Calculated properties

bixbyite In2O3 (Ia-3), Cr on In's site, charge +2, spin 1/2, on the In site with 6 O at a mean 2.19 Å, about C2 symmetry, nucleus: In with 5 O at 2.14 to 2.17 Å, 3.47 Å from the atom with the most spin, mean of 2 alike | DD-PBE0 on HSE06 geometries | quadrupole coupling eQVzz/h of ¹¹⁵In 252 MHz | net spin on the atom (in its Voronoi cell) 0.002 electrons